{"formula": "Ir(111) surface step N2H4(a) → NH2NH(a) + H(a) (1.2 MeCp/nm² preadsorbed)", "case": "1.61 nm² cell", "xc": "r2SCAN+rVV10//rev-vdW-DF2", "remark": "the same calculation in rev-vdW-DF2 missed its lab check on clean surfaces' barriers; any barrier to entering the layer is left out", "E_a,app (from the gas-phase reactant) [eV]": -0.93}
{"formula": "gas-phase reaction SeH(OiPr) → SeH2 + Me2CO", "xc": "CCSD(T)//PBE0-D3(BJ)", "remark": "not checked against measurements", "ΔH_rxn at 298 K [kJ/mol]": -55.9}
{"formula": "bare monoclinic ZrO2(-111)", "case": "surface Zr atom (bonded to 6 O, and to O of the adsorbate; 1.1 Å below the adsorbate-free surface's top heavy atom; one of 2 alike) beside the adsorbed product of the step MoO2Cl2 → MoO2Cl* + Cl*, coverage 0.75 per nm²", "xc": "HSE06 ΔSCF on r2SCAN+rVV10 geometries", "remark": "its lab check passed, but had no case like this; its calibration, in a metal, may not carry over; the product may have lower forms; less sure for a transition metal in a compound", "Zr 3d5/2 BE (vs. E_vac of the adsorbate-free surface, one-point calibration to experiment) [eV]": 186.68}
{"formula": "OH-terminated amorphous SiO2 (4.1 OH nm⁻²)", "case": "reaction O-H* + Ru(tmm)(CO)3 → O-Ru(CO)3(tmm·H)* (Ru(tmm)(CO)3 = tricarbonyl(trimethylenemethane)ruthenium) at a full inhibitor layer of benzotriazole (bound by benzotriazole + OH* → C6H4N3* + H2O; 2.1 per nm²), 1.45 nm² cell, gas at 10 Pa", "xc": "transition-state theory on ωB97M-V//r2SCAN+rVV10", "remark": "not checked against measurements; one patch of a glass that a learned potential made; the slab has a lower form; with estimated vibrations", "log10 of the surface reaction rate constant relative to the adsorbed state, k in s⁻¹, T = 250 °C": -1.0}
{"formula": "the gas-phase ion-pair formation e⁻ + WO2Me2 → W(O)Me2⁺ + O⁻ + e⁻", "xc": "B2GP-PLYP-D3(BJ)//ωB97X-D3(BJ)", "remark": "not checked against measurements", "minimum energy thermochemically required for the reaction at 0 K [eV]": 13.74}
{"formula": "trisilylamine adsorbed on fluorinated wurtzite ZnO(10-10), with 11.9 F per nm²", "case": "coverage 0.75 per nm², intact", "xc": "r2SCAN+rVV10", "remark": "the surface is metastable, as it has a lower form; a bond of the surface opens", "Bader charge on the adsorbate (net, positive for electron loss) [e]": 0.17, "vacuum-level change caused by the adsorbate [eV]": -1.11}
{"formula": "bare W(110)", "case": "MoF6 adsorbed on a full inhibitor layer of butanethiol (bound by BuSH → C4H9* + S* + ½ H2; 2.7 per nm²), less one molecule per cell,, 1.48 nm² cell", "xc": "transition-state theory on r2SCAN+rVV10", "remark": "not checked against measurements; with estimated vibrations", "Arrhenius activation energy E_a,des for desorption of the intact molecule, T = 400 °C [eV]": 3.40, "log10 of the prefactor of molecular desorption in s⁻¹ at 400 °C": 16.6, "lg(k_des/s⁻¹), molecular desorption, T = 250 °C": -16.2, "lg(k_des/s⁻¹), molecular desorption, T = 400 °C": -8.9, "lg(k_des/s⁻¹), molecular desorption, T = 550 °C": -4.3}
{"formula": "gaseous SnH3F⁺", "case": "doublet, rearranged, cation of: fluorotrihydridotin", "xc": "ωB97X-D3(BJ)", "highest H Hirshfeld spin population": 0.12, "Hirshfeld N_α − N_β for the F atom": 0.01}
{"formula": "Al3Sc", "sg": "Pm-3m, no. 221", "case": "silicon diffusing by the vacancy mechanism, on Al's site, paired with a vacancy of Al", "xc": "r²SCAN", "remark": "not checked against measurements; activation energies built on it missed their lab check", "E_m (3D) [eV]": 1.19, "highest saddle-point energy for solute jumps, relative to the most stable solute–vacancy pair [eV]": 1.05}
{"formula": "CsCl-type IrAl", "case": "r2SCAN structure", "xc": "LAK", "Sharvin conductance per unit area through the (001) plane [×10¹⁵ S/m²]": 0.292, "Sharvin conductance per unit area through the (110) plane [×10¹⁵ S/m²]": 0.282, "Sharvin conductance per unit area through the (111) plane [×10¹⁵ S/m²]": 0.282}
{"formula": "antiparallel-stacked PtSe2 bilayer (interlayer sliding, AbC AcB → AbC BaC)", "case": "under a vertical pressure of 8 GPa, sites lettered from the bottom, anions in capitals", "xc": "LDA", "remark": "not checked against measurements", "monolayer 2D elastic constant C11 [N/m]": 75.3, "monolayer 2D elastic constant C12 [N/m]": 20.8}
{"formula": "hydrogen-terminated Ge(001)-2×1 surface", "case": "reaction H* + H* → H2(g) (recombinative desorption; both atoms leave one Ge atom) with both atoms from the first of two neighbouring top atoms that aren't dimerised (GeH-H and SnH-H), 2.56 nm² cell", "xc": "RPBE//r2SCAN+rVV10", "remark": "not checked against measurements", "reaction energy to the separated products [eV]": 0.21, "reaction energy with products still adsorbed [eV]": 0.69}
{"formula": "wurtzite Al0.75Sc0.25N with Ca on 2.08% of the cation sites and O on 2.08% of the anion sites", "case": "stress-free, one quasi-random Al35Sc12CaN47O cell", "xc": "r2SCAN+rVV10", "remark": "this method missed its lab check", "electromechanical coupling factor kt² [%]": 16.8}
{"formula": "Si(nPr)Cl3 adsorbed on bare monoclinic WO3(001)", "case": "coverage 0.92 per nm², reacted: split into SiC3H7Cl2 (on O and W) and Cl (on W), 1 Si-Cl bond opened", "xc": "rev-vdW-DF2//r2SCAN+rVV10", "remark": "not checked against measurements; other products may be lower", "reactive adsorption energy from the gas (negative if exothermic) [eV]": -1.00}
{"formula": "AlN(10-10) (clean surface)", "case": "C atom (in C6H18HfN3; bonded to 3 H and N; C-N 1.46 Å) of the adsorbed product of the step Hf(NMe2)4 → Hf(NMe2)3* + NMe2*, coverage 1.08 per nm²", "xc": "PBEsol ΔSCF on r2SCAN+rVV10 geometries", "remark": "not checked against measurements; the product may have lower forms", "C 1s binding energy shift relative to C bonded to 3 H and one N in gas-phase TDMAH [eV]": -0.67}
{"formula": "4H-SiC", "case": "aluminum–carbon defect pair (Al_{Si}–C_{Si}), 4H polytype, charge -1, C1 symmetry, atom: the defect's C, with 4 C as neighbours", "xc": "r²SCAN", "Einstein frequency along the stiffest axis (all other atoms fixed) [1/cm]": 724, "Einstein-oscillator wavenumber ν̃_E for one atom vibrating along its second-stiffest axis in an otherwise rigid lattice [1/cm]": 678, "lowest principal Einstein frequency of the atom with the rest of the lattice held fixed [1/cm]": 671}
{"formula": "reaction AlH(Cp)* → Al(Cp)* + H* on Al-terminated γ-TiAl(110)", "xc": "harmonic transition-state theory on r2SCAN+rVV10//rev-vdW-DF2", "remark": "the same calculation in rev-vdW-DF2 missed its lab check on barriers; the slab's lower magnetic state isn't used", "decadic logarithm of the forward rate coefficient in s⁻¹ at 200 °C": 8.1, "decadic logarithm of the forward rate coefficient in s⁻¹ at 300 °C": 9.1, "decadic logarithm of the forward rate coefficient in s⁻¹ at 400 °C": 9.8, "300 °C reverse rate constant per site at unit coverages, log10(k/s⁻¹)": 4.1}
{"formula": "gaseous [Cu(NH2)]2", "xc": "ωB97M-V//PBE0-D3(BJ)", "ground-state spin multiplicity (2S+1)": 1}
{"formula": "dissociative electron attachment to gas-phase FeBr2 yielding Br⁻ and FeBr", "xc": "ωB97M-V//ωB97X-D3(BJ)", "remark": "not checked against measurements; a ground state's spin is unsure", "minimum energy thermochemically required for the reaction at 0 K [eV]": 0.89}
{"formula": "SiHCl2 adsorbed on Si-terminated tetragonal MoSi2(112) precovered with 4.0 N(CH3)2 per nm²", "case": "1.24 nm² cell", "xc": "rev-vdW-DF2", "remark": "this method missed its lab check on clean surfaces; an adsorbed state may be short-lived", "adsorption energy penalty vs. the clean surface (positive = weaker binding) [eV]": 0.79}
{"formula": "Mg4 cluster adsorbed on monolayer WSe2", "case": "lowest form found, unreacted with the surface", "xc": "rev-vdW-DF2", "remark": "the same calculation in r2SCAN+rVV10 missed its lab check; the program warned about an electronic state", "energy to remove one atom from the cluster as an isolated adatom [eV]": 0.30}
{"formula": "perovskite SrTiO3 with 1 La for Sr and 1 Al for Ti in 4 formula units", "case": "lowest arrangement found, (001) film clamped to the lattice of SrVO3, space group P2, pseudocubic axes a ≤ b", "xc": "PBEsol on r2SCAN+rVV10 geometries", "remark": "not checked against measurements; for one orientation of the dopants", "mean Born dynamical charge of oxygen in the a direction [e]": -2.91, "bb component of the Born effective charge tensor averaged over O sites [e]": -2.99, "mean Z*_cc(O) [e]": -2.93}
{"formula": "gaseous SiF(OH)3", "case": "name: fluorotrihydroxysilane", "xc": "binary-encounter-Bethe (BEB) theory on Hartree-Fock orbitals with an ωB97M-V threshold", "remark": "not checked against measurements", "total electron ionization cross section at 200 eV [Å²]": 7.15, "total electron ionization cross section at 500 eV [Å²]": 4.57, "total electron ionization cross section at 1000 eV [Å²]": 2.87}
{"formula": "amorphous In-Ga-Zn-O (In:Ga:Zn = 3:1:2)", "case": "O atom (bonded to 1 In, 1 Ga and 1 Zn; 3.26 Å from the defect) at an O vacancy holding one H (charge +1; as H on metal; the missing O was bonded to 3 In; nearest metals In at 2.1 Å, In at 2.2 Å, In at 2.6 Å, Zn at 3.3 Å and Zn at 3.5 Å)", "xc": "HSE06 on r2SCAN geometries", "remark": "such values missed their lab check; a learned potential made the glass", "C_Q(¹⁷O) [MHz]": 5.24}
{"formula": "a free-standing (10-10) film of 12 cation layers cut from α (corundum, R-3c) Al2O3", "case": "indexed on a 4.8 × 4.8 × 13.0 Å cell, with 2 H2O taken up on each face per 62 Å² cell", "xc": "r2SCAN+rVV10", "remark": "not checked against measurements; sensitive to the arrangement of H", "size of the vacuum-level shift from one face to the other [eV]": 0.00}
{"formula": "thermal ALD of Rh on Rh(111) using sequential exposures to Rh(acac)(CO)2, O3 and H2", "case": "doses: 10 Pa for 2 s then 100 Pa for 10 s then 100 Pa for 10 s, with 5 s purges, acac: acetylacetonate", "xc": "a mean-field microkinetic model on rev-vdW-DF2 (worse than guessing on published processes)", "remark": "this model missed its lab check; the model has no sink for the precursor's carbon, so any that stays limits growth; no sign that the precursor is stable; the precursor may go on decomposing, so the real window may end far lower; the film may be impure", "highest temperature of the ALD window, scanned from 50 to 400 °C [°C]": 275}
{"formula": "gaseous C2H6", "case": "name: ethane", "xc": "ωB97X-D3(BJ)", "zero-point vibrational energy (ZPVE) [eV]": 2.043, "lowest harmonic vibrational frequency [1/cm]": 306, "highest harmonic frequency ω_max [1/cm]": 3139}
{"formula": "the gas-phase reaction Si(CH3)3(OCH3) + Si(CH3)(OSiH3)3 → Si(CH3)4 + Si(OCH3)(OSiH3)3", "case": "second reactant: a molecular model of a methyl; surface modeled: a low-k organosilicate", "xc": "transition-state theory with Eckart tunneling on ωB97M-V//ωB97X-D3(BJ)", "remark": "not checked against measurements", "common logarithm of the high-pressure limiting rate coefficient in cm³ molecule⁻¹ s⁻¹ at 100 °C": -50.2, "common logarithm of the high-pressure limiting rate coefficient in cm³ molecule⁻¹ s⁻¹ at 200 °C": -43.4, "common logarithm of the high-pressure limiting rate coefficient in cm³ molecule⁻¹ s⁻¹ at 300 °C": -38.9, "common logarithm of the high-pressure limiting rate coefficient in cm³ molecule⁻¹ s⁻¹ at 400 °C": -35.8}
{"formula": "(001)Si/SiO2 structure (model no. 2)", "case": "O atom (bonded to 2 Si at 1.57 to 1.81 Å with an angle of 158°; 2.2 Å from the defect's centre; 2.1 Å into the amorphous SiO2 from the interface) at interstitial H (charge -1; 3.8 Å into the amorphous SiO2 from the interface) in a stack", "xc": "HSE06 ΔSCF", "remark": "atoms' shifts narrowly missed their lab check; one small model of the interface", "O 1s CLS vs. the same atom with the defect absent [eV]": -2.73}
{"formula": "gas-phase dissociative ionization e⁻ + Rh(thd) → Rh⁺ + thd + 2 e⁻", "case": "thd: 2,2,6,6-tetramethyl-3,5-heptanedionato", "xc": "ωB97M-V//ωB97X-D3(BJ)", "remark": "not checked against measurements; a ground state's spin is unsure; spin-contaminated; an atom's spin-orbit lowering may be too small", "minimum energy thermochemically required for the reaction at 0 K [eV]": 10.64}
{"formula": "amorphous InGa3Zn2O8 with an amorphous Al2O3 overlayer", "case": "O atom (bonded to 1 Ga at 1.89 Å, 1 Zn at 1.93 Å and 1 W at 1.97 Å; bonded to the added W; 1.9 Å into the amorphous InGa3Zn2O8 from the interface) at W on Ga's site with added H (charge +3; spin moment 1 μB; 2.7 Å into the amorphous InGa3Zn2O8 from the interface) in a stack", "xc": "PBEsol ΔSCF on HSE06 geometries", "remark": "atoms' shifts narrowly missed their lab check; one small model of the interface; includes a wider rearrangement of the stack; a lower structure may be missing", "initial-state part of ΔE_B(O 1s) w.r.t. the mean E_B of interior sites in amorphous InGa3Zn2O8 with the defect absent [eV]": 1.55, "final-state contribution to the O 1s core-level shift relative to the mean line inside defect-free amorphous InGa3Zn2O8 [eV]": -0.20}
{"formula": "Al substituting for In, with H added, near the a-HfO2/a-In2O3 interface", "case": "0.3 Å into the amorphous In2O3 from interface 1", "xc": "r²SCAN", "remark": "one site in one model; not checked against measurements", "energy to release H to an interstitial site 4.9 Å into amorphous In2O3, Fermi level at the VBM of amorphous In2O3 [eV]": -0.50, "H binding energy relative to interstitial H 4.9 Å into a-In2O3, positive if bound, E_F at midgap of a-In2O3 [eV]": -0.50, "E_b (positive if bound) vs. interstitial H 4.9 Å into amorphous In2O3, E_F at the conduction band minimum of amorphous In2O3 [eV]": -0.50}